{"formula": "tetragonal rutile SnO2", "case": "platinum in an interstitial position (Pt_i), in the lowest-energy configuration along its migration path", "xc": "r²SCAN", "remark": "not checked against measurements", "minimum principal component of the elastic dipole tensor, charge state +2, Fermi level at the valence band maximum (positive for expansion) [eV]": 7.8, "intermediate principal component of the defect elastic dipole in charge state +2, Fermi energy at the valence-band maximum, positive for a defect that expands the host [eV]": 19.1, "highest elastic dipole principal value for the defect with charge +2, Fermi level at the top of the valence band (expansion positive) [eV]": 27.7}
{"formula": "monoclinic HfO2", "sg": "No. 14", "case": "tantalum in an interstitial position (Ta_i), energetically preferred configuration in each charge state", "xc": "r²SCAN", "remark": "not checked against measurements", "minimum principal component of the elastic dipole tensor, charge state +1, Fermi level at the valence band maximum (positive for expansion) [eV]": 9.1, "intermediate principal component of the defect elastic dipole in charge state +1, Fermi energy at the valence-band maximum, positive for a defect that expands the host [eV]": 20.8, "highest elastic dipole principal value for the defect with charge +1, Fermi level at the top of the valence band (expansion positive) [eV]": 23.6}
{"formula": "β-Ga2O3", "sg": "No. 12", "case": "vacancy–zinc defect pair (V_O–Zn_Ga), energetically preferred configuration in each charge state", "xc": "DD-r²SCAN", "remark": "not checked against measurements", "minimum principal component of the elastic dipole tensor, charge state +1, Fermi level at the valence band maximum (positive for expansion) [eV]": 1.9, "intermediate principal component of the defect elastic dipole in charge state +1, Fermi energy at the valence-band maximum, positive for a defect that expands the host [eV]": 7.4, "highest elastic dipole principal value for the defect with charge +1, Fermi level at the top of the valence band (expansion positive) [eV]": 7.8}
{"formula": "wurtzite AlN", "sg": "No. 186", "case": "magnesium–beryllium defect pair (Mg_Al–Be_Al), energetically preferred configuration in each charge state", "xc": "HSE", "remark": "not checked against measurements", "minimum principal component of the elastic dipole tensor, charge state -1, Fermi level at the valence band maximum (positive for expansion) [eV]": -7.2, "intermediate principal component of the defect elastic dipole in charge state -1, Fermi energy at the valence-band maximum, positive for a defect that expands the host [eV]": 6.1, "highest elastic dipole principal value for the defect with charge -1, Fermi level at the top of the valence band (expansion positive) [eV]": 6.7}
{"formula": "low quartz (SiO2)", "case": "sulfur–magnesium defect pair (S_O–Mg_Si), energetically preferred configuration in each charge state", "xc": "r²SCAN", "remark": "not checked against measurements", "minimum principal component of the elastic dipole tensor, charge state -2, Fermi level at the valence band maximum (positive for expansion) [eV]": 3.8, "intermediate principal component of the defect elastic dipole in charge state -2, Fermi energy at the valence-band maximum, positive for a defect that expands the host [eV]": 6.1, "highest elastic dipole principal value for the defect with charge -2, Fermi level at the top of the valence band (expansion positive) [eV]": 15.2}
{"formula": "zinc-blende GaAs", "sg": "F-43m", "case": "S on As's site next to Si on As's site, in its lowest form at each charge", "xc": "HSE", "lowest principal elastic dipole moment at charge 0 (positive sign: defect expands the lattice) [eV]": -1.9, "intermediate eigenvalue of the elastic dipole tensor in charge state 0 (positive for lattice expansion) [eV]": -1.8, "largest principal value of the elastic dipole tensor in charge state 0 (positive for lattice expansion) [eV]": -1.4}
{"formula": "4H-SiC", "case": "nitrogen–arsenic defect pair (N_C–As_Si), energetically preferred configuration in each charge state", "xc": "HSE", "remark": "not checked against measurements", "minimum principal component of the elastic dipole tensor, charge state +1, Fermi level at the valence band maximum (positive for expansion) [eV]": -3.1, "intermediate principal component of the defect elastic dipole in charge state +1, Fermi energy at the valence-band maximum, positive for a defect that expands the host [eV]": 1.9, "highest elastic dipole principal value for the defect with charge +1, Fermi level at the top of the valence band (expansion positive) [eV]": 14.1}
{"formula": "m-ZrO2", "case": "oxygen–titanium defect pair (O_i–Ti_Zr), energetically preferred configuration in each charge state", "xc": "HSE", "remark": "not checked against measurements", "minimum principal component of the elastic dipole tensor, charge state -2, Fermi level at the valence band maximum (positive for expansion) [eV]": -8.4, "intermediate principal component of the defect elastic dipole in charge state -2, Fermi energy at the valence-band maximum, positive for a defect that expands the host [eV]": -1.9, "highest elastic dipole principal value for the defect with charge -2, Fermi level at the top of the valence band (expansion positive) [eV]": -0.3}
{"formula": "alpha-Al2O3", "sg": "No. 167", "case": "hydrogen–gallium defect pair (H_i–Ga_Al), energetically preferred configuration in each charge state", "xc": "HSE", "remark": "not checked against measurements", "minimum principal component of the elastic dipole tensor, charge state +1, Fermi level at the valence band maximum (positive for expansion) [eV]": 3.6, "intermediate principal component of the defect elastic dipole in charge state +1, Fermi energy at the valence-band maximum, positive for a defect that expands the host [eV]": 8.7, "highest elastic dipole principal value for the defect with charge +1, Fermi level at the top of the valence band (expansion positive) [eV]": 15.7}
{"formula": "diamond-cubic Ge", "sg": "Fd-3m", "case": "Al on Ge's site next to a vacancy of Ge, in its lowest form at each charge", "xc": "r²SCAN", "minimum principal component of the elastic dipole tensor, charge state -3, Fermi level at the valence band maximum (positive for expansion) [eV]": -25.9, "intermediate principal component of the defect elastic dipole in charge state -3, Fermi energy at the valence-band maximum, positive for a defect that expands the host [eV]": -4.0, "highest elastic dipole principal value for the defect with charge -3, Fermi level at the top of the valence band (expansion positive) [eV]": -4.0}
{"formula": "zircon-type HfSiO4", "case": "silicon–boron defect pair (Si_Hf–B_Si), energetically preferred configuration in each charge state", "xc": "HSE", "remark": "the supercell may bias an open shell's anisotropy; not checked against measurements", "minimum principal component of the elastic dipole tensor, charge state -2, Fermi level at the valence band maximum (positive for expansion) [eV]": -7.9, "intermediate principal component of the defect elastic dipole in charge state -2, Fermi energy at the valence-band maximum, positive for a defect that expands the host [eV]": -2.4, "highest elastic dipole principal value for the defect with charge -2, Fermi level at the top of the valence band (expansion positive) [eV]": 0.8}
{"formula": "wurtzite ZnO", "sg": "No. 186", "case": "vanadium-for-zinc substitution, energetically preferred configuration in each charge state", "xc": "r²SCAN", "remark": "not checked against measurements", "minimum principal component of the elastic dipole tensor, charge state +1, Fermi level at the valence band maximum (positive for expansion) [eV]": 1.8, "intermediate principal component of the defect elastic dipole in charge state +1, Fermi energy at the valence-band maximum, positive for a defect that expands the host [eV]": 3.5, "highest elastic dipole principal value for the defect with charge +1, Fermi level at the top of the valence band (expansion positive) [eV]": 3.5}
{"formula": "α-quartz GeO2", "sg": "P3121", "case": "interstitial Co, in the lowest form on its migration path", "xc": "HSE", "remark": "a rival form or path lies close; the supercell may bias an open shell's anisotropy; not checked against measurements", "minimum principal component of the elastic dipole tensor, charge state +2, Fermi level at the valence band maximum (positive for expansion) [eV]": 0.6, "intermediate principal component of the defect elastic dipole in charge state +2, Fermi energy at the valence-band maximum, positive for a defect that expands the host [eV]": 1.9, "highest elastic dipole principal value for the defect with charge +2, Fermi level at the top of the valence band (expansion positive) [eV]": 2.4}
{"formula": "wurtzite GaN", "case": "fluorine–cadmium defect pair (F_i–Cd_Ga), energetically preferred configuration in each charge state", "xc": "r²SCAN", "remark": "the pair may not be bound; not checked against measurements", "minimum principal component of the elastic dipole tensor, charge state -2, Fermi level at the valence band maximum (positive for expansion) [eV]": 18.8, "intermediate principal component of the defect elastic dipole in charge state -2, Fermi energy at the valence-band maximum, positive for a defect that expands the host [eV]": 20.2, "highest elastic dipole principal value for the defect with charge -2, Fermi level at the top of the valence band (expansion positive) [eV]": 23.6}
{"formula": "diamond cubic Si", "case": "sulfur–platinum defect pair (S_Si–Pt_Si), energetically preferred configuration in each charge state", "xc": "HSE", "minimum principal component of the elastic dipole tensor, charge state +1, Fermi level at the valence band maximum (positive for expansion) [eV]": -11.0, "intermediate principal component of the defect elastic dipole in charge state +1, Fermi energy at the valence-band maximum, positive for a defect that expands the host [eV]": -3.3, "highest elastic dipole principal value for the defect with charge +1, Fermi level at the top of the valence band (expansion positive) [eV]": 6.4}